Simulation summary

Crystal & Space group & Case & Functional & Remark & Result \\
\hline
Co substituting for Si at the asymmetric 61.9° grain boundary (1 -5 5)/(-7 -1 1) (Σ17) in fluorite CoSi2 & - & lowest arrangement found, 3.96 antisite atoms per nm² & PBEsol + Landauer transport & the same calculation in r2SCAN missed its lab check on pure metals' clean boundaries; may depend on the cell's size; without spin, though a magnetic state lies lower; may not be converged & area-normalized resistance 3.11 fΩ m²; average probability that an electron coming from the (1 -5 5) grain is reflected 71.5 %; average probability that an electron coming from the (-7 -1 1) grain is reflected 71.3 %; Landauer conductance per unit area 0.2295 ×10¹⁵ S/m² \\
surface reaction CHCHCHCHC_ads → CCHCHCHC_ads + H_ads on single-crystal Ru(10-15) & - & - & optB88-vdW//rev-vdW-DF2 & the same calculation in rev-vdW-DF2 missed its lab check & intrinsic activation energy of the surface step, from the adsorbed reactant 0.07 eV \\
β-Si₃N₄ & - & boron-hydrogen pair (B_Si–Hᵢ), charge -1, spin 1/2, about C1 symmetry, nucleus: N with 3 Si at 1.73 to 1.74 Å, 2.5 Å from the atom with the most spin & HSE06 & this charge is never the stable one & nitrogen-14 hyperfine interaction tensor eigenvalue closest to zero 1.89 MHz; ¹⁴N A-tensor eigenvalue of intermediate magnitude 1.91 MHz; A(¹⁴N) principal value (largest in magnitude) 8.54 MHz; core-polarization contribution to the ¹⁴N isotropic hyperfine coupling constant -1.97 MHz \\
ZrN & Fm-3m & randomly distributed substitutional Si on Zr sites, 2.9 per 100 lattice sites, or 6% of the Zr sites & r2SCAN on PBEsol geometries & - & approx. Zr share of PDOS(EF) 81 %; approx. N share of PDOS(EF) 17 %; approx. Si share of PDOS(EF) 2 % \\
gaseous WCp & - & name: (cyclopentadienyl)tungsten & binary-encounter-Bethe (BEB) theory on Hartree-Fock orbitals with an ωB97M-V threshold & not checked against measurements; Hartree-Fock's electronic state may differ from DFT's; a ground state's spin is unsure; a structure keeps a stray imaginary mode & total EI cross section (50 eV) 17.4 Å²; total EI cross section (70 eV) 17.7 Å²; total EI cross section (100 eV) 16.8 Å²; total EI cross section (200 eV) 13.0 Å²; total EI cross section (500 eV) 7.51 Å²; total EI cross section (1000 eV) 4.53 Å² \\
Ta2C & P-3m1 & Si migration by the vacancy mechanism, on Ta's site, paired with a vacancy of Ta & PBEsol on r2SCAN geometries & the same calculation in r2SCAN missed its lab check & activation energy for diffusion with a frozen-in vacancy concentration 2.62 eV \\
alpha-Al2O3 & R-3c & interstitial O next to interstitial O, charge 0, C2 symmetry, atom: the other of the defect's two O, with 1 O and 2 Al as neighbours & r²SCAN & the structure may be metastable in r2SCAN & highest local vibrational mode (LVM) frequency with only this atom allowed to move 981 cm-1; Einstein wavenumber along the intermediate principal axis (all other atoms fixed) 689 cm-1; lowest principal Einstein frequency of the atom with the rest of the lattice held fixed 338 cm-1 \\
hexagonal GaN & - & substitutional zirconium on the gallium site (Zr_Ga), charge +1 & r²SCAN & such values missed their lab check, which had only other elements & initial-state Ga 2p core-level shift (CLS) in binding energy vs. pristine bulk, mean over 6 atoms 3.2 Å from the defect centre 0.47 eV; initial-state Ga 2p core-level shift (CLS) in binding energy vs. pristine bulk, mean over 6 atoms 3.3 Å from the defect centre 0.47 eV \\
Au single atom + 2 V_S2 (adjacent columns) in free-standing 1H-WS₂ monolayer & - & - & r2SCAN+rVV10 & this method missed its lab check; a lower state that displaces an atom of the sheet isn't counted & −ΔE_ads at the most stable site, relative to the free atom 3.41 eV; adsorption energy at the most stable site relative to bulk Au, negative if more stable than the bulk 0.41 eV; energy of the lowest-energy site referenced to the adatom on the pristine sheet -2.44 eV \\
bare W(110) & - & reaction MoCl5 → MoCl4* + Cl* at a full inhibitor layer of (dimethylamino)dimethyl(octyl)silane (bound by SiMe2(nOct)(NMe2) → SiC11H26N* + CH3*; 1.3 per nm²), less one molecule per cell,, 1.48 nm² cell & r2SCAN+rVV10 & not checked against measurements; from a constrained structure, not a true saddle; other bonds change too; the inhibitors move aside, over an unknown barrier & apparent activation energy relative to the separated reactants -6.39 eV; ETS − EIS, with the adsorbed state as initial state (IS) 0.46 eV; ΔETS, inhibited minus uninhibited surface, each at its best site 0.37 eV \\
a-InGaZnO (In:Ga:Zn = 3:1:1) & - & Zn atom (bonded to 4 O; 2.78 Å from the defect) (the higher in coupling of 2 such) at an O vacancy holding two H (charge 0; as two H on metals; the missing O was bonded to 1 In and 3 Zn; nearest metals Zn at 1.9 Å, Zn at 2.1 Å, In at 2.1 Å, Zn at 2.8 Å and Zn at 3.3 Å) & HSE06 on r2SCAN geometries & such values missed their lab check; a learned potential made the glass & nuclear quadrupole coupling constant C_Q of ⁶⁷Zn 27.2 MHz \\
PtSi & Pnma & platinum monovacancy (V_Pt) & PBEsol & the crystal distorts easily, so it may depend on the cell & relaxation volume in a 192-site supercell -7.7 Å^3; distance from the vacancy to the nearest Si atom 2.23 angstrom \\
bare NiAl(110) & - & surface Ni atom (bonded to 6 Al and 4 Ni, and to Mg of the adsorbate; 0.1 Å below the adsorbate-free surface's top heavy atom; one of 2 alike) beside intact adsorbed MgCp2, coverage 1.08 per nm² & r2SCAN ΔSCF on r2SCAN+rVV10 geometries & its lab check passed, but had no case like this; partly dissociated, with a bond stretched by over 18% & EB(Ni 2p3/2) (EF = 0, calibrated to one experimental line) 852.69 eV; nickel 2p3/2 core-electron binding energy shift (ΔCEBE) from the same level in the substrate -0.18 eV; initial-state contribution to the Ni 2p3/2 core-level shift relative to the substrate peak -0.16 eV; ΔBE_final(Ni 2p3/2) vs. substrate peak -0.02 eV \\
[CeCl(H₂O)₇]3+ = [CeCl(OH)(H₂O)₆]2+ + H+ (aqueous) & - & - & LC-ωPBE-D3(BJ)/SMD//B3LYP-D4 with no outer waters and a literature proton hydration energy & the same calculation in ωB97M-V/SMD missed its lab check; the method's mean absolute error on like measurements is 4.1 log units & acidity constant pK_a at 25 °C -7.6 \\
the gas-phase dissociation BH(NEt2)⁻ → BH + NEt2⁻ & - & - & ωB97M-V//ωB97X-D3(BJ) & not checked against measurements; the ion is at best metastable & dissociation energy D_0 3.85 eV \\
gaseous Ga(SiH3)3 & - & name: tris(silyl)gallium & binary-encounter-Bethe (BEB) theory on Hartree-Fock orbitals with an ωB97M-V threshold & not checked against measurements & total EI cross section (70 eV) 16.7 Å²; total EI cross section (100 eV) 15.4 Å²; total EI cross section (200 eV) 11.5 Å²; total EI cross section (500 eV) 6.56 Å²; total EI cross section (1000 eV) 3.97 Å² \\
the gas-phase dissociative electron attachment e⁻ + TaCl2I → TaClI + Cl⁻ & - & - & CCSD(T)//ωB97X-D3(BJ) & not checked against measurements; a ground state's spin is unsure & thermodynamic energy threshold E_thr at 0 K 1.21 eV \\
an O vacancy near the interface of HfO2 on Si(001) & - & 3.2 Å into the amorphous HfO2 from interface 2, the lower (001) face of Si against HfO2, at a site bonded to 3 Hf & HISS & one site in one model; not converged with the cell's size; a lower structure may be missing; the same calculation in HSE06 missed its lab check & +2/+1 CTL with respect to the VBM of Si 0.41 eV \\
4H-SiC & P63mc & As on Si's site next to interstitial C, 4H polytype, charge -1, on the Si site with 4 C at 1.89 to 1.90 Å, atom: As with 4 C at 1.74 to 1.94 Å, part of the defect & r²SCAN & - & ground-state Bader charge of As 1.28 e \\
Bi-for-Mo substitution in a freestanding 2H-phase MoS₂ monolayer & - & - & r2SCAN+rVV10 & such values missed their lab check & (+/0) donor level above the valence band 0.05 eV; (+/0) donor level below the conduction band 1.71 eV; ε(+1/0) − E_vac -6.11 eV; (0/-) acceptor level above the valence band 0.92 eV; (0/-) acceptor level below the conduction band 0.85 eV; ε(0/-1) − E_vac -5.24 eV \\
B + Ag system (two neutral atoms in free space) & - & lowest electronic state found, positive if the Ag end is positive & scalar-relativistic r2SCAN & - & permanent dipole moment (PDM) at R = 0.9 Å -2.03 D; permanent dipole moment (PDM) at R = 1 Å -1.61 D; permanent dipole moment (PDM) at R = 1.1 Å -1.17 D; permanent dipole moment (PDM) at R = 1.2 Å -0.72 D; permanent dipole moment (PDM) at R = 1.3 Å -0.29 D; permanent dipole moment (PDM) at R = 1.4 Å 0.12 D \\
O-vacancy defect in an a-In-Zn-O film composition of In:Zn = 5:1 (atomic) & - & Fermi level at the conduction band minimum, against ½O2 & HISS & a learned potential made the glass; not checked against measurements; some of its traps are shallow in r2SCAN, and may ionise in a larger cell & std. dev. of formation energy over sites, q = 0 0.65 eV \\
zircon (ZrSiO₄) & - & oxygen monovacancy (V_O), charge -1, spin 1/2, about Cs symmetry, nucleus: Si with 3 O at 1.68 to 1.69 Å, 3.25 Å from the atom with the most spin & HSE06 & the isotropic part lacks core polarization & ²⁹Si Fermi contact term 50.4 MHz; ²⁹Si dipolar hyperfine coupling T (A∥ = a_iso + 2T) -2.28 MHz \\
low-density amorphous structure of InGaZnO₄ at 5.24 grams per cubic centimetre & - & O atom (bonded to 1 In, 1 Ga and 1 Zn; 3.47 Å from the defect) at an O vacancy holding one H (charge -1; as H on metal; the missing O was bonded to 2 Ga and 2 Zn; nearest metals Ga at 1.8 Å, Zn at 2.5 Å, Ga at 2.9 Å, In at 3.3 Å and Zn at 3.5 Å) & LAK on r2SCAN geometries & such values missed their lab check; a learned potential made the glass; it may ionize in a larger cell; metals trap two of the electrons, and in HSE06 such forms are almost never as stable as charge +1; includes a lasting rearrangement of the glass & NQCC C_Q for ¹⁷O 4.28 MHz \\
organosilicate glass (SiCOH) with CH2 as a quarter of its bridges (modelled as Si32C16O48H32) & - & one Kr atom, at one cell's lowest site, centred 2.74 Å from the nearest atom of the undisturbed glass, closest contact Kr to H 2.86 Å & r2SCAN on r2SCAN+rVV10 geometries & not checked against measurements; the glass is a bond-switching model & ΔE_sol (free gas → dissolved state, negative if exothermic) -0.01 eV \\
protonolysis reaction RhCl(CO)₂(g) + N₂H₄(g) → Rh(NH₂NH)(CO)₂(g) + HCl(g) & - & - & r2SCAN-D4//ωB97X-D3(BJ) & the same calculation in ωB97M-V missed its lab check on activation energies & 298 K enthalpy of the transition structure for elementary step 1 of 2 on the singlet PES relative to infinitely separated reactants -66.1 kJ/mol \\
WF6 adsorbed on diamond(100)-(2×1), with one H on each dimer atom & - & coverage 0.99 per nm², intact & r2SCAN+rVV10 & the gap nearly closes, so it's sensitive to the cell and method & shortest nonbonded W···H distance between adsorbate W and surface H 3.29 angstrom; largest change in W–F bond distance upon adsorption 0.011 angstrom \\
0.25 ML O(fcc)/Ir(111)-(2×2) & - & Ge atom (in GeH2; bonded to 2 H, and to 2 Ir of the surface) of reacted GeH4 (split into GeH2 (on Ir) and 2 × H (on Ir)), coverage 0.98 per nm² & r2SCAN+rVV10 & other products may be lower & interatomic distance between bonded Ge and H atoms 1.53 angstrom; length of the Ge-Ir bond to the substrate 2.44 angstrom; z − z(top heavy atom of the adsorbate-free surface) 0.9 angstrom \\
dication [Cu(CH₅N)(H₂O)₅]²⁺ in water & - & octahedral, doublet, ligand bound by 1 amine N; ligand, in any protonation state: methylamine & B3LYP-D4/C-PCM with no outer waters & - & Cu–N(amine) distance 1.985 angstrom; min. Cu–water bond length 2.030 angstrom; longest Cu–OH2 bond length 2.311 angstrom \\
Cu on Se's site in free-standing monolayer 2H-MoSe2 & - & - & r2SCAN+rVV10 & - & q at EF = E_VBM + Eg/2 0.00 e \\
subsurface carbon occupying an interstitial position in Si-terminated C54-type TiSi₂(111) & - & axes a < b < c, 1.5 C atoms/nm², most stable site up to 2.15 Å deep & rev-vdW-DF2 & this method missed its lab check on pure metals; the clean surface is partly reconstructed; a host atom moved far off its site & E_abs (C reference: CH₄(g) − 2 H₂(g), exothermic if < 0) 2.34 eV \\
amorphous In-Ga oxide (In:Ga = 1:5) & - & O atom (bonded to 1 In and 2 Ga; 2.65 Å from the defect) at interstitial H (charge -1; as a hydroxyl; nearest metals Ga at 2.5 Å, In at 2.6 Å, Ga at 2.7 Å, Ga at 3.0 Å and Ga at 3.1 Å) & r²SCAN & such values missed their lab check; a learned potential made the glass; metals trap two of the electrons, and in HSE06 such forms are almost never as stable as charge +1 & NQCC C_Q for ¹⁷O 5.97 MHz; ηQ 0.46 \\